Within r²SCAN+rVV10, ordered CdSn₀.₅Si₀.₅As₂ [I4̄, No. 82] is found to have an average volume per atom of 25.8 Å3/atom.
Within r²SCAN, Co4 Nd1 Th1 [R3m, No. 160] is found to have a bulk modulus K of 97 GPa.
In the lab, ZnS (sphalerite, F-43m) shows a thermal conductivity of 26.6 W/(m K) (single crystal, 273 K). In the lab, ZnS (wurtzite, P63mc) shows a thermal conductivity of 27 W/(m K) (in the basal plane). Within HSE06, wurtzite ZnS [P6₃mc, No. 186] is found to have a lattice thermal conductivity κ_a at 300 K (Boltzmann transport, HSE06 hybrid functional) of 35.46 W/(m·K), a bb component of the lattice thermal conductivity tensor at 300 K (BTE with HSE06 force constants) of 35.46 W/(m·K), a lattice thermal cond. κ_latt ∥ c (T = 300 K, HSE06, Boltzmann eq.) of 36.62 W/(m·K), a κ-weighted median phonon MFP (HSE06, BTE, 300 K) of 368.6 nm, an isotropic average of κ_l at 300 K in the absence of isotopic disorder (HSE06 Boltzmann transport calculation) of 39.14 W/(m·K) and a four-phonon scattering fraction for heat-carrying phonons at 300 K (BTE, HSE06) of 19.7 %.
ordered MgTe₀.₇₅Se₀.₂₅ [P4̄m2, No. 115] was studied in HSE06, where its computed min. direct gap equals 3.03 eV, its ρ equals 3.65 g/cc and its signed distance to the hull of all other phases (positive above) equals 15 meV atom⁻¹.
Nd(HCO₂)(SO₄)·H₂O [P4₁, No. 76] was studied in r²SCAN+rVV10, where its bulk modulus K equals 46 GPa.
The (011) facet of Ga1 Pr1 Te2 [Pmc2₁, No. 26] was studied in r²SCAN+rVV10 (remark: perhaps lowered by a distortion), where its surface energy σ equals 0.59 J/m².
Ag2 Hg1 S2 Se2 Si1 [P1, No. 1] (carriers: holes, per-atom: 0.05) was studied in r²SCAN, where its r2SCAN T_c for p-type doping of 0.05 holes per atom equals 5.4 K, its anisotropic T_c at a doping of 0.05 holes per atom (r2SCAN) equals 5.9 K, its electron-phonon coupling strength calculated with r2SCAN at a hole concentration of 0.05 per atom equals 1.227 and its Allen–Dynes log-average phonon frequency (0.05 holes/atom, r2SCAN) equals 5.2 meV.
Within r²SCAN, Ge1 In1 Ni2 [Pmmn, No. 59] is found to have a net magnetization of 0.00 Bohr magnetons per atom.